Calculated properties

| Crystal | Case | Functional | Remark | ¹⁷⁷Hf isotropic hyperfine parameter a_iso [MHz] | Dipolar ¹⁷⁷Hf hyperfine coupling constant T (A∥ = a_iso + 2T) [MHz] |
|---|---|---|---|---|---|
| monoclinic hafnia | nearest-neighbor H_{i}–Zr_{Hf} pair, charge 0, spin 1/2, about C1 symmetry, nucleus: Hf with 7 O at 2.05 to 2.25 Å, 3.53 Å from the atom with the most spin | PBEsol on HSE06 geometries | hardly checked against measurements for such a metal; this charge is never the stable one; the isotropic part lacks core polarization | 10.8 | -0.38 |